Computed values

When Ni2TiAl in Fm-3m is calculated with r2SCAN meta-GGA, the phonon-limited resistivity at 300 K along the best direction in r2SCAN, with any correction for spin-orbit coupling is 41.94 μΩ cm.
We ran r2SCAN with the gap of HSE06, with independent particles on KAlTi3O8 in Cm and found that its highest principal long-wave refractive index is 2.18 and its energy of the single oscillator that stands for its dispersion is 7.6 eV.
When KSbO3 in R-3 is calculated with HSE06 hybrid DFT, the lattice thermal conductivity along a at 300 K by the Boltzmann equation in HSE06 is 8.35 W/(m K), the lattice thermal conductivity along b at 300 K by the Boltzmann equation in HSE06 is 8.35 W/(m K), the lattice thermal conductivity along c at 300 K by the Boltzmann equation in HSE06 is 2.38 W/(m K), the free path beyond which half of the heat is carried at 300 K by the Boltzmann equation in HSE06 is 33.5 nm, the mean lattice thermal conductivity with one isotope of each element at 300 K by the Boltzmann equation in HSE06 is 6.39 W/(m K) and the share of the heat-carrying phonons' scattering that is by four-phonon collisions at 300 K by the Boltzmann equation in HSE06 is 6.9 %.
When ScAsO3 in R3m is calculated with r2SCAN meta-GGA, the volume is 15 Å³/atom.
When tetragonal Pd8Te in I4/mmm is calculated with r2SCAN meta-GGA, the density is 11.60 g/cm³, the energy above competing phases is 12 meV/atom, the cohesive energy is 4.02 eV/atom and the states at Fermi level is 0.99 per eV per atom.
When the tetragonal Ba3LaAu4 (110) surface in P4/mmm is calculated with r2SCAN meta-GGA, the work function is 2.4 eV.
When hexagonal Ti2SnN in P6_3/mmc is calculated with r2SCAN meta-GGA, the volume is 14 Å³/atom.
When hexagonal Au3Ta7O19 in P6_3/m is calculated with r2SCAN+rVV10, the volume is 12 Å³/atom.